Calculated properties

compound & symmetry & system & functional & remark & cell spin magnetic moment [Bohr magnetons] & largest on-site spin moment [Bohr magnetons] \\
\hline
Ta2O5 & Cmmm & W substituting for Ta, 25% W & PBEsol & doubtful & 0.306 & 0.104 \\
hausmannite (Mn3O4) & - & neutral hydrogen in an interstitial position, calculated in a cell of 28 atoms & PW91 & doubtful: the moment doesn't fit the electron count, so bands are partly filled on this k-mesh & 12.89 & 4.135 \\
2H-SiC & #186 & neutral vacant silicon site, calculated in a cell of 36 atoms & PBE & doubtful: the moment doesn't fit the electron count, so bands are partly filled on this k-mesh & 1.118 & 0.278 \\
GeSb2Te4 & - & gallium substitutional on germanium in a sheet, 1 in every 4 substituted & HSE06 & doubtful & 0.498 & 0.082 \\
rhombohedral In2ZnS4 & #160 & antimony substitutional on sulfur (next to 3 In), Sb doping level: 25% & rev-vdW-DF2 & doubtful & 0.186 & 0.067 \\
ordered SnS0.5Se1.5 & #164 & chlorine substitutional on selenium (site 3 of 3), Cl doping level: 5.56% & PBE+D3(BJ) & doubtful & 0.231 & 0.017 \\
YLaO3 & #10 & neutral yttrium interstitial, calculated in a cell of 30 atoms & r2SCAN & doubtful: the moment doesn't fit the electron count, so bands are partly filled on this k-mesh & 1.111 & 0.772 \\
NbAsO5 & #129 & molybdenum substitutional on arsenic, 1 in every 4 substituted & PBEsol & doubtful: the moment doesn't fit the electron count, so bands are partly filled on this k-mesh & 0.555 & 0.215 \\
ilmenite-type ZnGeO3 & - & neutral antisite zinc on the germanium sublattice, calculated in a cell of 40 atoms & r2SCAN & - & 2 & 0.234 \\
Ga5As4Sb & Cm & neutral Ga vacancy (site 1 of 5), 30-atom cell & revPBE+D3 & doubtful: the moment doesn't fit the electron count, so bands are partly filled on this k-mesh & 0.554 & 0.130 \\
GaAlPAs & R3m & neutral P interstitial, 28-atom cell & r2SCAN & - & 1 & 0.214 \\
ordered Mg0.5Zn0.5O & #166 & nitrogen substitutional on oxygen, in-plane biaxial strain of +2.4%, (0001) orientation (pseudocubic {111}), 1-in-14 substitution & r2SCAN & - & 1 & 0.456 \\
ordered In0.25Ga0.75S & #156 & neutral vacant gallium site (site 2 of 3), calculated in a cell of 32 atoms & LDA & doubtful: the moment doesn't fit the electron count, so bands are partly filled on this k-mesh & 0.768 & 0.111 \\
Li6MgCl8 & I4/mmm & Co substituting for Li, 1 in 12 & PBEsol & - & 1.999 & 1.833 \\
CdTeMoO6 & #113 & aluminum substitutional on cadmium, 1 in every 4 substituted & PBE+D3(BJ) & doubtful & 0.398 & 0.061 \\
Ba2Ge & Pnma & Al substituting for Ge, 1 in 8 & PBEsol & doubtful & 0.265 & 0.019 \\